Computed values

HISS gives V_O with NH added, near the amorphous HfO₂/amorphous In₂O₃ interface (1.0 Å into the amorphous HfO2 from interface 1) (remark: one site in one model; a lower structure may be missing; the passivant doesn't stay bonded at the defect; its depth differs with its charge; not checked against measurements) a binding energy with respect to a gas-phase NH radical (positive when bound) for E_F at the valence band edge of amorphous In₂O₃ of 6.25 eV and a BE vs. free NH radical (mid-gap E_F in a-In₂O₃, positive = bound) of 3.29 eV.

HISS predicts that a V_O–NH complex near the a-SiO₂/a-InGaZnO₄ interface (model 2) (1.3 Å into the amorphous InGaZnO4 from interface 2) (remark: one site in one model; a lower structure may be missing; includes a wider rearrangement of the stack; its depth differs with its charge; not checked against measurements) has an E_bind (>0 = bound) relative to free NH•, charge +2 before and after of 1.62 eV.

r²SCAN gives a regular Si-Si bond with added NH near the interface of SiO2 on Si(001) (model 2) (1.9 Å into the Si from interface 1) (remark: one site in one model; a lower structure may be missing; not checked against measurements) an E_bind (>0 = bound) relative to free NH•, charge 0 before and after of 5.38 eV, a binding energy (positive if bound) relative to a free NH radical (Fermi level at the VBM of Si) of 5.38 eV, a binding energy (positive if bound) relative to a free NH radical (Fermi level at mid-gap of Si) of 5.38 eV and a binding energy (positive if bound) relative to a free NH radical (Fermi level at the CBM of Si) of 5.38 eV.

HSE predicts that V_O with NH added, near the amorphous Al₂O₃/amorphous InGaZnO₄ interface (0.7 Å into the amorphous InGaZnO4 from interface 2) (remark: one site in one model; a lower structure may be missing; the passivant doesn't stay bonded at the defect; includes a wider rearrangement of the stack; not checked against measurements) has an E_bind (>0 = bound) relative to free NH•, charge +2 before and after of 2.55 eV and a BE vs. free NH radical (mid-gap E_F in a-InGaZnO₄, positive = bound) of 2.55 eV.

HSE predicts that V_O with NH added, near the amorphous HfO₂/amorphous InGa₃Zn₂O₈ interface (0.7 Å into the amorphous InGa3Zn2O8 from interface 1) (remark: one site in one model; a nearby site is lower; a lower state of another sort isn't counted; a lower structure may be missing; includes a wider rearrangement of the stack; not checked against measurements) has an E_bind (>0 = bound) relative to free NH•, charge +2 before and after of 2.00 eV.

HSE predicts that V_O with NH added, near the amorphous Al₂O₃/amorphous InGaZn₄O₇ interface (0.2 Å into the amorphous Al2O3 from interface 1) (remark: one site in one model; a nearby site is lower; a lower state of another sort isn't counted; a lower structure may be missing; the passivant doesn't stay bonded at the defect; not checked against measurements) has an E_bind (>0 = bound) relative to free NH•, charge +2 before and after of 1.96 eV and a binding energy with respect to a gas-phase NH radical (positive when bound) for E_F at the valence band edge of amorphous InGaZn₄O₇ of 1.96 eV.

HISS gives V_O with NH added, near the amorphous HfO₂/amorphous InGaZn₄O₇ interface (0.2 Å into the amorphous HfO2 from interface 1) (remark: one site in one model; not checked against measurements) an E_bind (>0 = bound) relative to free NH•, charge 0 before and after of 6.53 eV.